Computed values

monoclinic hafnium oxide(100) slab (space group P21/c), 10.0-Å-thick slab by DFT (LDA) -> EA 3.99 eV; vs experiment: HfO2 (phase not stated): electron affinity = 2.7 eV
monoclinic Pb3Se2Te(110) slab (space group P2/m), 3.8-Å-thick slab by DFT-PBEsol -> computed band gap 0.26 eV
monoclinic ZrY5N6 (space group C2/m), oxygen-on-nitrogen substitution (site 1 of 2), 1/18 substitution by DFT (LDA) -> density of states N(E) averaged over approximately E_F ± 0.4 eV 0.155 states/eV per atom
trigonal AlIn2As3 (space group P-3m1), neutral interstitial oxygen, 24 atoms per supercell by hybrid DFT (HSE06) -> density of states N(E) averaged over approximately E_F ± 0.4 eV 0.297 states/eV per atom
rhombohedral AlZnPS (space group R3m), gallium-on-zinc substitution, 1/16 substitution by DFT-PBEsol (remark: doubtful) -> ΔE_sub 1.41 eV
scandium oxychloride, tellurium-on-chlorine substitution in a sheet, 1/8 substitution by HISS -> computed widest gap in the density of states around E_F 2.177 eV, computed E_LUMO − E_HOMO 1.907 eV, total spin moment per cell 1 Bohr magnetons, maximum site-projected spin moment 0.606 Bohr magnetons
rhombohedral InAg3Sc3Se8 (space group R-3m), neutral indium-on-scandium antisite defect, 30 atoms per supercell by r2SCAN+D3(BJ)-ATM -> density of states N(E) averaged over approximately E_F ± 0.4 eV 0.409 states/eV per atom
HfTi3Mn2 (space group P4/mmm), (101) surface, 8.6 Å film by DFT-PBEsol -> E_surf 2.28 J/m^2
rhombohedral In2TeSe(11-20) slab (space group R-3m), 8.5-Å-thick slab by GAM -> density of states N(E) averaged over approximately E_F ± 0.2 eV 0.255 states/eV per atom
monoclinic Ta3TiZrSi4 (space group P21) by r2SCAN+SOC -> computed band gap 0.00 eV
monoclinic CsBC2F8 (space group P21/m), oxygen-on-fluorine substitution (site 2 of 5), 1/16 substitution by DFT (r2SCAN) -> unit cell dimension a 5.990 Å, b-axis length 7.496 Å, c 8.048 Å, average distance from the dopant atom to the nearest neighboring atom 1.231 Å, volumetric strain based on volume per atom 0.399 %
orthorhombic ZnAg2Ca3(100) slab (space group Cmmm), 7.7-Å-thick slab by PET-OMat-S (machine-learned potential) -> E_surf 0.52 J/m^2
trigonal La2UO6(11-20) slab (space group P-3m1), 7.8-Å-thick slab by hybrid DFT (HSE06) -> computed band gap 3.25 eV
orthorhombic Ru4Hf3Ge (space group Pmmm), aluminum-on-germanium substitution, 1/4 substitution by DFT-PBEsol -> ΔE_sub -0.93 eV
monoclinic Ag2AsS3 (space group Cm), selenium-on-sulfur substitution (next to 2 Ag and 2 As), 1/15 substitution by DFT (r2SCAN) -> density of states N(E) averaged over approximately E_F ± 0.4 eV 0.318 states/eV per atom
monoclinic PbCa2Br6 (space group C2/m), two-dimensional (2D) nanosheet, 1-layer slab by HSE06+D3 -> EA 3.16 eV